Simulation summary

When Pu2AsON (space group P3m1) is calculated with r²SCAN, the cell volume per atom is 18 Å^3/atom.

When AuSnPSe3 (space group P-1) is calculated with r²SCAN+rVV10, the cell volume per atom is 27 Å^3/atom.

We ran r²SCAN+rVV10 on TiVSe4 (space group P2/m, #10) and found that its cell volume per atom is 21 Å^3/atom.

When ErLuAg2O4 (space group P-3m1) is calculated with r²SCAN, the cell volume per atom is 16 Å^3/atom.

When Cs2KAmCl6 (space group Fm-3m) is calculated with r²SCAN+rVV10, the cell volume per atom is 35 Å^3/atom.

We ran r²SCAN on Pd3InSn2 (space group P21/m, #11) and found that its cell volume per atom is 20 Å^3/atom.

We ran r²SCAN on TiTaZn4 (space group F-43m) and found that its cell volume per atom is 15 Å^3/atom.

When Pa2AmO6 (space group P-3m1, #164) is calculated with r²SCAN, the cell volume per atom is 14 Å^3/atom.

When CaCu3Fe2Sb2O12 (space group Pn-3, #201) is calculated with r²SCAN+U, the cell volume per atom is 11 Å^3/atom.

We ran r²SCAN on Hf2PtGe2 (space group C2/m, #12) and found that its cell volume per atom is 18 Å^3/atom.

We ran r²SCAN on ScMgZrIn (space group Pmmm, #47) and found that its cell volume per atom is 22 Å^3/atom.

When SrV2SbO8 (space group C2/m, #12) is calculated with r²SCAN+U, the cell volume per atom is 15 Å^3/atom.

When MoNi2Pt9 (space group P4/mmm, #123) is calculated with r²SCAN, the cell volume per atom is 15 Å^3/atom.

We ran r²SCAN on ErPt2Si (space group Pnma, #62) and found that its cell volume per atom is 17 Å^3/atom.

When K2CoBr2Cl4 (space group C2/m, #12) is calculated with r²SCAN+U+rVV10, the cell volume per atom is 25 Å^3/atom.

We ran r²SCAN+rVV10 on C12H20Cl2PtS2 (space group P21/c, #14) and found that its cell volume per atom is 10 Å^3/atom.

When MnAu12In3 (space group P4/mmm) is calculated with r²SCAN, the cell volume per atom is 18 Å^3/atom.

When Sc4Pd4Pt5 (space group I4/m) is calculated with r²SCAN, the cell volume per atom is 16 Å^3/atom.

We ran r²SCAN+rVV10 on C16H13BrN2O2 (space group P-1, #2) and found that its cell volume per atom is 10 Å^3/atom.

When RbIrS2 (space group R-3m, #166) is calculated with r²SCAN, the cell volume per atom is 21 Å^3/atom.

We ran r²SCAN on CdScO(AsO4) (space group C2/c, #15) and found that its cell volume per atom is 13 Å^3/atom.

When BaNi2Ge (space group R-3m, #166) is calculated with r²SCAN, the cell volume per atom is 20 Å^3/atom.

When Pd6Cu2Si (space group P42/mnm, #136) is calculated with r²SCAN, the cell volume per atom is 14 Å^3/atom.

When Y2ScGa (space group P4/mmm, #123) is calculated with r²SCAN, the cell volume per atom is 26 Å^3/atom.